[r²SCAN] Rh3Mg2Sc [P-3m1], (11-20) facet: work function φ = 4.14 eV
[r²SCAN] Hg2Sc5B8 [Immm]: modulus of rigidity = 111 GPa, Young's modulus = 263 GPa
[r²SCAN] NbNaN2 [P3121]: ΔHf = -0.91 eV per atom
[r2SCANh] Ca23PdSn4O32 [P2/m]: computed Eg (with SOC) = 1.47 eV, density = 3.91 g/cm3, decomposition energy (negative if stable) = 43 meV/atom
[G₀W₀@r2SCAN (with r2SCAN's spin-orbit coupling added)] GaSiAs [Pmn21]: computed spin-orbit-corrected G0W0 minimum direct gap = 1.58 eV, computed offset of the smallest direct gap above the band gap in G0W0 with SOC = 0.03 eV
[r²SCAN] TiPtAl [Pnma], no spin: ΔHf = -0.96 eV per atom
[r²SCAN] Hf3C2 [Fddd], (1 0 3) facet: γ_surf = 2.06 J/m²
[r2SCAN+U] RhFe5B2O12 [P21/m]: largest atomic magnetic moment = 3.88 Bohr magnetons, Js = 0.00 T, energy advantage of parallel spin alignment over the best alternative arrangement = -142 meV per magnetic atom
[HSE] ZrSn3O8 [P21212]: computed Eg = 4.10 eV
[HSE] MgGeB2O6 [R-3]: computed Eg = 6.60 eV
[r²SCAN] WIr4Pb [I4/mmm]: density = 17.88 g/cm3, decomposition energy (negative if stable) = 115 meV/atom, energy of cohesion = 6.68 eV per atom, N(EF) = 0.59 per eV per atom
[HSE] CsAs3O6 [P1]: magnetic moment per atom = 0.00 μ_B/atom
[r2SCAN+rVV10] BiHfS3Cl [Pnma]: density = 5.86 g/cm3, energy of cohesion = 4.57 eV per atom
[r²SCAN] gadolinium pyrosilicate [P-1]: modulus of rigidity = 52 GPa, Young's modulus = 137 GPa
[r2SCAN+rVV10] C2O7S [C2], (0 1 0) facet: γ_surf = 0.14 J/m²
[r2SCAN+rVV10] ReW2CsTe3 [P21/m], (1 0 -2) facet: work function φ = 3.01 eV